compound  symmetry  case  method  mean isomer shift δ with respect to metallic ruthenium [mm/s]
ScTa2Ru3  P4/mmm, tetragonal  99Ru Mössbauer parameters  DFT-r2SCAN  -0.05
MgTa4Ru5  P4/mmm, tetragonal  99Ru Mössbauer parameters  DFT-r2SCAN  -0.08
Hf4Ru5Sn  P4/mmm  99Ru Mössbauer spectrum  DFT-r2SCAN  -0.25
Sc3TiRu4  R-3m, rhombohedral  99Ru Mössbauer parameters  DFT-r2SCAN  -0.08